First-principles data

Compound	Space group	Method	Result	expt.
AgGaPH	P3m1, No. 156	DFT (PBEsol)	heat of formation 0.13 eV/atom	-
Ge$_4$Se$_2$STe	Cmmm, No. 65	DFT (PBEsol)	V/N 21.9 Å³ per atom	-
NaInSe$_2$	R$\bar{3}$m, No. 166	DFT (PBEsol)	a-axis length 3.972 Å; unit cell dimension c 20.90 Å; density 5.158 g cm⁻³; average nearest-neighbour interatomic distance 2.823 Å	a = 3.972, c = 20.89 Å (CsCl2I type)
GeSc$_2$Se$_4$	R3m, No. 160	vdW-DF3-opt2	DOS within ~0.2 eV of E$_F$ 0.157 states/eV per atom	-